Calculated properties

* tetragonal tantalum vanadium selenide (TaVSe5) [I4mm], at 2 gigapascals: PBEsol lattice parameter a 6.561 Å, c-axis length 11.23 Å, ρ 4.304 g/cm3, ⟨dNN⟩ 2.301 Å, minimum first-shell distance around Ta 2.330 Å, d_max from Ta to its first coordination shell 2.432 Å